Computed values

Q: What does a mean-field microkinetic model on rev-vdW-DF2 (worse than guessing on published processes) give for thermal ALD of Mo on Mo(110) from Mo(PF3)6, then CH3OH (doses: 10 Pa for 2 s then 100 Pa for 10 s, with 5 s purges) (remark: this model missed its lab check; saturation is unsure, as dense layers rebuild the surface; no growth of Mo, with solid MoC favoured; that may be false, as this functional puts deposition too far uphill)?
A: The net per-cycle Mo growth at 100 °C is 0.00 atoms/nm².